First-principles data

r2SCAN on HSE06 geometries gives a vacancy–Ba defect pair (V_O–Ba_Hf) in baddeleyite-type HfO₂ (charge -3, spin 1/2, on the O site with 3 Hf at a mean 2.08 Å, about C1 symmetry, nucleus: Hf with 7 O at 2.11 to 2.24 Å, 3.23 Å from the atom with the most spin) a net spin on the atom (in its Voronoi cell) of 0.110 electrons. r2SCAN on HSE06 geometries predicts that a H–Ga defect pair (Hᵢ–Ga_Ti) in rutile (TiO₂) (charge -1, spin 1/2, about C1 symmetry, nucleus: O with 3 Ti at 1.87 to 2.04 Å, 2.04 Å from the atom with the most spin) has a net spin on the atom (in its Voronoi cell) of 0.010 electrons. PBEsol on HSE06 geometries predicts that a vacancy–Cl defect pair (V_O–Cl_O) in monoclinic ZrO₂ (charge +2, spin 1/2, on the O site with 3 Zr at a mean 2.09 Å and the O site with 3 Zr at a mean 2.09 Å, about C1 symmetry, nucleus: Zr with 6 O at 2.03 to 2.28 Å, 3.48 Å from the atom with the most spin) has a net spin on the atom (in its Voronoi cell) of 0.217 electrons. hybrid DFT (HSE06) predicts that a Fe atom occupying a Si lattice site in zinc-blende Si₀.₅Ge₀.₅ (an ordered alloy, charge -1, spin 5/2, about Td symmetry, nucleus: Si with 4 Ge at 2.39 to 2.40 Å, 7.85 Å from the atom with the most spin, mean of 12 alike) (remark: the ground state is unsure) has a net spin on the atom (in its Voronoi cell) of 0.008 electrons, a net s spin on the atom (in its PAW sphere) of 0.001 electrons and a net p spin on the atom (in its PAW sphere) of 0.003 electrons. r2SCAN on HSE06 geometries gives a La–F defect pair (La_Zr–F_O) in ordered Hf₀.₅Zr₀.₅O₂ [No. 7] (polar orthorhombic phase, Hf and Zr in alternate (001) planes, charge -1, spin 1/2, on the O site with 1 Hf and 2 Zr at a mean 2.11 Å, about C1 symmetry, nucleus: La with 7 O at 2.21 to 2.91 Å and 1 F at 2.45 Å, part of the defect, 4.02 Å from the atom with the most spin) (remark: this charge is never the stable one) a net spin on the atom (in its Voronoi cell) of 0.002 electrons. hybrid DFT (HSE06) predicts that a Mn atom occupying a Si lattice site in 3C-SiC [No. 216] (3C polytype, charge -2, spin 5/2, about Td symmetry, nucleus: Mn with 4 C at 2.06 Å, part of the defect and with the most spin) has a net spin on the atom (in its Voronoi cell) of 4.296 electrons, a net s spin on the atom (in its PAW sphere) of 0.031 electrons, a net p spin on the atom (in its PAW sphere) of 0.103 electrons and a net d spin on the atom (in its PAW sphere) of 3.957 electrons. r2SCAN on HSE06 geometries gives Cr on Al's site in wurtzite AlN [P63mc] (charge +1, spin 1, about C3v symmetry, nucleus: Cr with 4 N at 1.86 to 1.89 Å, part of the defect and with the most spin) a net spin on the atom (in its Voronoi cell) of 1.931 electrons. hybrid DFT (HSE06) gives C on Si's site next to Ti on Si's site in β-Si3N4 [P63/m] (charge -1, spin 1/2, about Cs symmetry, nucleus: Si with 4 N at 1.71 to 1.73 Å, 3.15 Å from the atom with the most spin) a net spin on the atom (in its Voronoi cell) of 0.004 electrons, a net s spin on the atom (in its PAW sphere) of 0.001 electrons, a net p spin on the atom (in its PAW sphere) of 0.002 electrons and a net d spin on the atom (in its PAW sphere) of 0.001 electrons. DD-PBE0 on HSE06 geometries predicts that a Hf–Ge defect pair (Hf_Si–Ge_Si) in low quartz (SiO₂) (charge -1, spin 1/2, about C1 symmetry, nucleus: Si with 4 O at 1.59 to 1.64 Å, 3.08 Å from the atom with the most spin) (remark: a lower, rearranged state exists) has a net spin on the atom (in its Voronoi cell) of 0.007 electrons. hybrid DFT (HSE06) predicts that a Ca–Al defect pair (Ca_Y–Al_Y) in cubic Y₂O₃ [No. 206] (charge 0, spin 1/2, on the Y site with 6 O at a mean 2.28 Å and the Y site with 6 O at a mean 2.28 Å, about C1 symmetry, nucleus: Y with 6 O at 2.24 to 2.35 Å, 5.0 Å from the atom with the most spin) (remark: a lower, rearranged state exists) has a net spin on the atom (in its Voronoi cell) of 0.001 electrons, a net p spin on the atom (in its PAW sphere) of 0.002 electrons and a net d spin on the atom (in its PAW sphere) of 0.001 electrons.